Calculated properties

With DFT (PBEsol), we obtain for AlN (space group F-43m) (-3% uniaxial strain along [110]) a strain energy of 9.848 meV per atom and a σ_uniaxial (tensile > 0) of -10.18 GPa. With r2SCAN meta-GGA, we obtain for Zr3Ti3Ge2As (space group P-62m) a V/N of 17.9 Å^3/atom. Calculations on ZrNbVW (space group F-43m, No. 216) with r²SCAN+D3(BJ) yield a computed bandgap of 0.00 eV. With DFT (PBEsol), we obtain for Rh2NiInB (space group P4/mmm) (remark: doubtful: the average over energy may be far from the value at the Fermi level itself, and can even change the other way) an electronic DOS in a window of about ±0.2 eV centered on the Fermi energy of 0.220 states/eV per atom.